DFT results

compound	symmetry	case	theory	remark	result
hawleyite (CdS)	-	substitutional Ag impurity at the Cd site (AgCd)	HSE	-	nearest-neighbour Ag–S distance, charge state 0 2.50 Å; off-center displacement of Ag (charge state 0) 0.02 Å; nearest-neighbour Ag–S distance, charge state -1 2.54 Å; off-center displacement of Ag (charge state -1) 0.02 Å
tungstenite (WS2)	P63/mmc, #194	substitutional Ag impurity at the W site (AgW)	HSE	this charge state isn't settled	nearest-neighbour Ag–S distance, charge state -4 2.51 Å; off-center displacement of Ag (charge state -4) 0.31 Å